First-principles data

bare Ru(0001) versus amorphous SiO2 with 4.1 OH per nm², initial uptake of tricarbonyl(trimethylenemethane)ruthenium after the inhibitor 1,3-dimethylimidazol-2-ylidene (100 Pa; a layer with a one-molecule gap in each cell wherever it stays, which leaves SiO2 with none), precursor at 10 Pa | transition-state theory on optB88-vdW//r²SCAN+rVV10 (no better than guessing on published processes) (remark: r2SCAN+rVV10 missed its lab check on sticking probabilities; first steps on ideal surfaces, not a film's selectivity; one patch of a glass that a learned potential made; the limits are for a further step that takes 1 s or no time; the reference surface relaxed to a lower form; the slab has a lower form; this approach missed its lab check on selectivity; uptake on Ru(0001) is rough; uptake on SiO2 may be too high) | lower estimate of log10 of the relative uptake rate, Ru(0001) vs. SiO2, at T = 250 °C: -2.5 | lower estimate of log10 of the relative uptake rate, Ru(0001) vs. SiO2, at T = 350 °C: -2.0 | upper limit of log10(R_Ru(0001)/R_SiO2) for uptake at 250 °C: -0.2 | upper limit of log10(R_Ru(0001)/R_SiO2) for uptake at 350 °C: 1.9